{"formula": "SiH4 adsorbed on amorphous SiO2 with 4.1 OH per nm²", "case": "coverage 0.69 per nm², intact", "xc": "r²SCAN+rVV10", "remark": "this method missed its lab check; one small patch, and a learned potential made the glass; the surface is metastable, as it has a lower form", "adsorbate binding energy Eb (more negative = stronger binding) [eV]": -0.33}